DFT results

MgCp2 adsorbed on bare wurtzite ZnO(10-10), molecularly adsorbed at 0.75 per nm²
functional: r2SCAN+rVV10
remark: partly dissociated, with a bond stretched by over 18%
shortest bond length between an C atom of the adsorbate and an Zn atom of the surface: 2.31 Å
shortest bond length between an Mg atom of the adsorbate and an O atom of the surface: 1.99 Å
maximum adsorption-induced Mg–C bond length change: 1.654 Å
largest change in d(C–C) from the free to the adsorbed molecule: 0.024 Å
maximum adsorption-induced C–H bond length change: 0.015 Å